Simulation summary

Task: estimate the DFT (PBE) result for a 2D sheet of Sc2Se2Te (in-plane strain: +0.75%, biaxial) (remark: doubtful).
Answer: EA 4.89 eV

Q: What does DFT (PBEsol) give for a 2D sheet of InSe?
A: The EA is 4.36 eV.

Task: estimate the DFT (PBE) result for a 2D sheet of InS (in-plane uniaxial ε = +1.5%, ⊥ shortest lattice translation, other dimensions kept constant).
Answer: EA 4.75 eV

Q: What does DFT (r2SCAN) give for a 2D sheet of SnO (in-plane strain: +2.4%, biaxial)?
A: The EA is 2.30 eV.

Q: What does DFT (PBE) give for a 2D sheet of Ge2SSe (in-plane strain: +1.5%, biaxial)?
A: The EA is 3.41 eV.

Task: estimate the PBE0@PBE result for a 2D sheet of Sn2SSe3.
Answer: EA 4.80 eV

Q: What does r2SCAN+SOC give for a 2D sheet of TiS2 (in the unit cell of TiSe2)?
A: The EA is 5.74 eV.

Task: estimate the DFT (PBE) result for a sheet of InB2N3 (+1.5% uniaxial strain in its plane, at right angles to a shortest lattice vector).
Answer: EA 2.08 eV